At the SOGGA level, tetragonal PuPt2Si2(100) in #129 (8.4 Å film) (remark: not the ground state; doubtful: it includes the strain energy of another functional's geometry) shows a surface energy of 1.65 J/m2.

At the PET-MAD-S 1.6 (machine-learned potential) level, tetragonal Pt4Pd4Bi(100) in #139 (8.5 Å film) shows a surface energy of 1.67 J/m2.

According to WC, rhombohedral ordered Mg0.4Zn0.6Se0.8Te0.2(11-20) in #160 (4.1 Å film) (remark: doubtful: it includes the strain energy of another functional's geometry) has a surface energy of 0.36 J/m2.

At the PBEsol level, tetragonal Ta2WSi2(100) in #127 (13.1 Å film) shows a surface energy of 2.58 J/m2.

According to MACE-MPA-0 (machine-learned potential), monoclinic RhNbO4(010) in #13 (5.7 Å film) has a surface energy of 0.91 J/m2.

According to LDA, trigonal BaGa2Ge2(10-11) in #164 (6.7 Å film) (remark: doubtful: it includes the strain energy of another functional's geometry) has a surface energy of 0.54 J/m2.

According to r2SCAN, rhombohedral La2FePdO6(11-20) in #148 (5.6 Å film) (remark: not the ground state) has a surface energy of 0.76 J/m2.

According to HSE06, tetragonal Ti2MnIn(110) in #123 (4.3 Å film) (remark: doubtful: it includes the strain energy of another functional's geometry) has a surface energy of 1.90 J/m2.

According to SevenNet-l3i5 (machine-learned potential), monoclinic Pb3SSe2(010) in #15 (19.2 Å film) has a surface energy of 0.32 J/m2.

According to PBEsol, hexagonal Ru2Co(11-20) in #187 (4.0 Å film) has a surface energy of 3.33 J/m2.

At the MS-PBEl level, the (11-20) surface of Na2CdSTe in P3m1 (6.8 Å film) (remark: doubtful: it includes the strain energy of another functional's geometry) shows a surface energy of 0.32 J/m2.

At the PBEsol level, the (111) surface of L12 TiIr3 in Pm-3m (4.4 Å film) shows a surface energy of 2.72 J/m2.

According to r2SCAN, monoclinic SrCu3Ge2(100) in #12 (14.2 Å film) has a surface energy of 1.06 J/m2.

At the r2SCAN level, the (101) surface of CrRu5Al4 in P4/mmm (11.6 Å film) (remark: doubtful) shows a surface energy of 2.80 J/m2.

According to PBEsol, tetragonal Zr5Te4(001) in #87 (3.8 Å film) has a surface energy of 1.25 J/m2.

According to HSE06, the (001) surface of CaPt4Ge2 in P42/mnm (5.9 Å film) (remark: doubtful: it includes the strain energy of another functional's geometry) has a surface energy of 1.43 J/m2.